Task: estimate the r2SCAN+rVV10 result for the band of the wag of CH2 bonded to C and N (one mode per cell) at the reacting site before the step O-Hf(NEtMe)(OH)2* + H2O → O-Hf(OH)3* + HNEtMe (earlier: Hf(NEtMe)4 binds at O-H and loses NEtMe as HNEtMe, then H2O replaces the grafted group's NEtMe with OH, releasing HNEtMe (twice)) on α-cristobalite SiO2(101) with 4.9 single silanols per nm² (1.6 nm² cell) (remark: such values missed their lab check in r2SCAN+rVV10).
Answer: harmonic wavenumber 1370 cm-1